Calculated properties

Formula & Case & Theory & Remark & Harmonic wavenumber (intensity-weighted mean) [cm-1] \\
\hline
hydroxylated α-cristobalite SiO$_{2}$(101) (single silanols, 4.9 OH/nm²) & band of the bend of OH bonded to Si (mixed with the Si-O stretch of OH bonded to Si; 2 modes per cell) at the reacting site before the step O-HfBr3* + NH3 → O-HfBr2(NH2)* + HBr (earlier: HfBr4 binds at O-H and loses Br as HBr), 1.6 nm² cell & r²SCAN+rVV10 & such values missed their lab check in r2SCAN+rVV10 & 891 \\